DFT results

We ran r²SCAN+D3(BJ)-ATM on monoclinic Bi₂BaO₄ (C2/m, monoclinic) (under 4.5 GPa pressure) and found that its calculated lowest direct bandgap is 2.957 eV. We ran HISS on tetragonal Zn₄CaTe₅ (I4̄m2, tetragonal) and found that its calculated lowest direct bandgap is 2.464 eV. In the lab, Al0.5In0.5N (alloy, wurtzite, P63mc) shows an optical gap of 2.56 eV (film, sputtered on sapphire, degenerate n-type 10^20-10^21 cm-3, Burstein-Moss shifted). We ran MN15 on InAlN2 (P3m1) (at 4 GPa) and found that its calculated lowest direct bandgap is 3.816 eV. When orthorhombic ordered Cd₀.₅Hg₀.₅S₀.₅Te₀.₅ (Pmm2, orthorhombic) is calculated with DFT-HSE06, the calculated lowest direct bandgap is 0.308 eV. When tetragonal Mg₄KAs₃ (P4/mmm, tetragonal) is calculated with DFT-HSE06, the calculated lowest direct bandgap is 1.823 eV. When alpha-AlAgO₂ is calculated with DFT-PBEsol, the calculated lowest direct bandgap is 2.836 eV. We ran B3LYP on CsAlSe3 (Cc) (-0.8% biaxial strain in the (001) plane) and found that its calculated lowest direct bandgap is 3.161 eV. We ran SCAN on monoclinic AlYO₃ (P2₁/m, monoclinic) and found that its calculated lowest direct bandgap is 5.041 eV. We ran M11 on monoclinic Al₂Ge₂O₇ (C2/m, monoclinic) and found that its calculated lowest direct bandgap is 11.94 eV. We ran rev-vdW-DF2 on tetragonal CdRb₂F₂I₂ (I4/mmm, tetragonal) (-0.5% biaxial strain parallel to (001)) and found that its calculated lowest direct bandgap is 2.251 eV. We ran HISS on orthorhombic ordered K₀.₅Li₀.₅CuBr₂ (I222, orthorhombic) (+1% uniaxial deformation along [010], cell otherwise fixed) and found that its calculated lowest direct bandgap is 5.106 eV. We ran DFT-PBEsol on Rb4OBr2 (I4/mmm) and found that its calculated lowest direct bandgap is 0.589 eV.